Calculated properties

We ran r2SCAN + spin-orbit coupling on the manganese iron silicide MnFeSi2 in No. 123 and found that its Mn orbital moment for magnetization along the c axis is 0.015 μ_B and its orbital moment μ_L of Mn for spins parallel to the a axis is 0.020 μ_B. When electrons as charge carriers in strontium aluminum hydride SrAlH5 in No. 57 is calculated with HSE06 + spin-orbit coupling, the absolute Seebeck coefficient S(T = 300 K) at doping level N = 1e+21 cm⁻³ is -23 μV K⁻¹. We ran r2SCAN + spin-orbit coupling on the cesium zinc chromium telluride CsZnCrTe3 in No. 11 and found that its local orbital moment on Cr with [1 0 0.61] as the spin quantisation axis is 0.023 μ_B and its orbital moment μ_L of Cr for b-axis magnetisation is 0.020 μ_B. When SrAg2SiSe4 in No. 23 is calculated with r2SCAN+rVV10, the root mean square displacement (RMSD) of Ag along the crystallographic a axis at 298 K is 0.133 Å, the rms displacement u_rms of Ag along [010] at T = 298 K is 0.164 Å, the r.m.s. amplitude of thermal vibration of Ag along the c-axis at T = 298 K is 0.204 Å, the root mean square displacement (RMSD) of Sr along the crystallographic a axis at 298 K is 0.151 Å, the rms displacement u_rms of Sr along [010] at T = 298 K is 0.138 Å and the r.m.s. amplitude of thermal vibration of Sr along the c-axis at T = 298 K is 0.111 Å. When the thallium protactinium tin selenide Tl2PaSnSe4 in No. 10 is calculated with r2SCAN+rVV10, the minimum protactinium–selenium bond distance d_min is 2.83 Å, the minimum tin–selenium bond distance d_min is 2.98 Å and the minimum thallium–selenium bond distance d_min is 3.24 Å. When BaMg2IrAl intermetallic in No. 123 is calculated with r2SCAN, the cohesive energy is 3.68 eV atom⁻¹, the N(E_F) is 0.32 per eV per atom, the unenhanced Sommerfeld coefficient γ is 3.80 mJ/(mol K²) and the formation energy with SOC is -0.438 eV atom⁻¹. We ran r2SCAN on Hg2GeO4 in No. 70 and found that its principal component of the electric field gradient at the mercury site is -50.4 ×10²¹ V/m², its Hg-site field-gradient asymmetry parameter is 0.28, its absolute value of the nuclear quadrupole coupling constant of mercury is 472 MHz, its max. NQR freq. (Hg) is 239 MHz and its Ge-site field-gradient asymmetry parameter is 0.65. We ran r2SCAN + spin-orbit coupling on Ca2MnTiO6 in I4/m and found that its Mn orbital moment for magnetization along the c axis is -0.014 μ_B and its orbital moment μ_L of Mn for spins parallel to the a axis is -0.015 μ_B. When RbNpCl4 in C2/c is calculated with r2SCAN+rVV10 shifted to the HSE06 gap, the index of refraction n for 589 nm light is 1.37. We ran r2SCAN on the lanthanum cobalt indium sulfide La3CoInS7 in No. 173 and found that its magnetic moment is 0.0 μB per atom. We ran r2SCAN on the scandium gold silicide Sc2AuSi in No. 38 and found that its principal component of the electric field gradient at the gold site is 14.7 ×10²¹ V/m², its Au-site field-gradient asymmetry parameter is 0.64, its absolute value of the nuclear quadrupole coupling constant of gold is 194 MHz and its max. NQR freq. (Au) is 104 MHz. We ran HSE06 on arsenic on the gallium site in luzonite-type In3GaAs4 in No. 215 (remark: further charges may be stable) and found that its charge-state transition level (2+/+) referenced to the VBM is 0.35 eV and its charge-state transition level (2+/+) under the CBM is 0.23 eV.